Computed values

* Sr2Ag2Ga (C2/c), (100) surface, 5.0 Å film: r2SCAN average DOS within approximately ±0.2 eV of the Fermi level 0.694 states/eV per atom
* CuLa₂Si₂(010) surface (C2/m), thickness t = 8.4 Å: HSE06 average DOS within approximately ±0.2 eV of the Fermi level 0.540 states/eV per atom
* SSeTa (R3m): r2SCAN+D3(BJ) average DOS within approximately ±0.2 eV of the Fermi level 0.748 states/eV per atom, average band velocity magnitude at EF 2.741 10⁵ m/s
* B₂Cr₂Ni(010) surface (Immm), thickness t = 10.8 Å: HISS average DOS within approximately ±0.2 eV of the Fermi level 0.338 states/eV per atom